r²SCAN predicts that interstitial Cu in columbite-type MgV2O6 [Pbcn] (remark: for that concentration alone, with the framework broken) has a binding energy Eb of one inserted Cu atom of -1.52 eV. r²SCAN+rVV10 gives interstitial Cu in Cd7ZnTe8 [F-43m] (remark: may include the filling of a band) a binding energy Eb of one inserted Cu atom of -2.12 eV. r²SCAN predicts that a Cu interstitial defect (Cuᵢ) in Zr₄N [Cmce] has a binding energy Eb of one inserted Cu atom of -1.42 eV, a change in cell volume induced by one extra copper atom of 17.0 Å3 and a Δμ_tot of the cell upon incorporation of a single Cu atom of 0.00 Bohr magnetons. r²SCAN gives interstitial Cu in MgCd3Te4 [P-43m] (remark: sensitive to the k-mesh) a binding energy Eb of one inserted Cu atom of -2.23 eV. r²SCAN+rVV10 gives a Cu interstitial defect (Cuᵢ) in Mg₃ZnTe₄ [P4̄3m] (remark: may include the filling of a band) a binding energy Eb of one inserted Cu atom of -2.08 eV. r²SCAN gives a Cu interstitial defect (Cuᵢ) in Lu₄Al₂O₉ [P2₁/c] a binding energy Eb of one inserted Cu atom of -3.15 eV, a change in cell volume induced by one extra copper atom of 7.8 Å3 and a Δμ_tot of the cell upon incorporation of a single Cu atom of 1 Bohr magnetons. r²SCAN gives a Cu interstitial defect (Cuᵢ) in Ca₂Zr₃O₈ [C2/m] (remark: may include the filling of a band) a binding energy Eb of one inserted Cu atom of -3.46 eV.